With SevenNet-l3i5 (machine-learned potential), we obtain for MgIr2Sn2 (P4/nmm) (remark: without LO-TO splitting) a highest phonon wavenumber at q = 0 (without LO–TO splitting) of 248 cm⁻¹. With r2SCAN, we obtain for CsCl-type cobalt monosilicide (+1% [111] uniaxial strain, lateral dimensions fixed) a theoretical energy band gap of 0.00 eV. Calculations on cubic Ti₆PtIn (Pm3̄) (at a pressure of 1.5 GPa) with optB88-vdW yield a density of electronic states g(E) within roughly 0.2 eV on either side of the Fermi level of 1.256 states/eV per atom. With PBEsol, we obtain for Mn3Si (Fm-3m) (remark: doubtful) a density of electronic states g(E) within roughly 0.2 eV on either side of the Fermi level of 0.985 states/eV per atom, a ⟨vF⟩ of 1.806 10⁵ m/s, a spin polarization around the Fermi energy of 73.37 %, a maximum spin magnetic moment on a single atom of 2.239 Bohr magnetons, a magnetocrystalline anisotropy energy (positive for an easy axis) of 0.000 meV per atom and a MAE per unit volume (positive for easy-axis anisotropy) of 0.000 MJ/m³. In experiments on it, the ordered moment is 2 μB (Heusler type, for Mn, Mn I site, approximate). Calculations on orthorhombic Ti₂Au₃ (Cmcm) with vdW-DF yield a density of electronic states g(E) within roughly 0.2 eV on either side of the Fermi level of 0.657 states/eV per atom, a spin polarization around the Fermi energy of 27.83 % and a maximum spin magnetic moment on a single atom of 0.775 Bohr magnetons. Calculations on orthorhombic Zr₄P₃O (Cmmm) (+3.6% [001]/[010] shear strain) with MS-PBEl yield a density of electronic states g(E) within roughly 0.2 eV on either side of the Fermi level of 0.518 states/eV per atom, an E(ε) − E(0) of 3.341 meV per atom and a shear stress τ of 1.748 GPa. Calculations on Sr5SSe4 (Immm) with r2SCAN yield a formation enthalpy of -2.39 eV/atom. With MACE-MPA-0 (machine-learned potential), we obtain for cubic tellurium (Pm3̄m) a VRH shear modulus G of 10.09 GPa, an E_VRH of 28.02 GPa, a C11 of 74.01 GPa, a C12 of 25.84 GPa, a C44 of 5.12 GPa and a Hill-averaged Poisson ratio of 0.389. Experimentally, Te (P3121) has a shear modulus of 16.7 GPa (polycrystal, 298 K) and a Young's modulus of 41.4 GPa. Experimentally, Te (hexagonal, P3121) has a Poisson's ratio of 0.33. With HSE06, we obtain for Mn2CuPdNi2 (P4/mmm) (at 4 GPa) a density of electronic states g(E) within roughly 0.2 eV on either side of the Fermi level of 0.236 states/eV per atom, a spin polarization around the Fermi energy of -14.76 % and a maximum spin magnetic moment on a single atom of 4.152 Bohr magnetons. Calculations on orthorhombic Hf₃NbC₃N (Amm2) (in the Hf₃ZrC₃N lattice) with LDA yield a density of electronic states g(E) within roughly 0.2 eV on either side of the Fermi level of 0.291 states/eV per atom. With r2SCAN, we obtain for monoclinic Tl₂HfCl₄Br₂ (C2/m) a theoretical direct gap Eg,dir of 3.986 eV. Calculations on tetragonal neptunium (P4/nmm) ((001) biaxial strain, ε = +1.2%) with SevenNet-l3i5 (machine-learned potential) yield a wavenumber of the lowest-lying optical phonon at the Brillouin zone centre (negative if imaginary) of 38.93 cm⁻¹.